Calculated properties

Compound, Symmetry, Theory, Remark, Result
Ga2BAsSb2, P3m1, PET-MAD-S 1.6 (machine-learned potential), -, energy of formation -0.03 eV per atom
In2AlN2Sb, Imm2, PET-MAD-S 1.6 (machine-learned potential), without LO-TO splitting, top optical phonon 627 cm⁻¹
NbMoN2Br2, P-6m2, PBE, -, density of states within about 0.2 eV of the Fermi level 0.882 states/eV per atom
Li3NbO8, I-42m, PBEsol, -, shear modulus (Hill average) 29.52 GPa; Young's modulus (Hill average) 75.30 GPa; elastic constant C11 149.3 GPa; elastic constant C12 34.16 GPa; elastic constant C13 24.84 GPa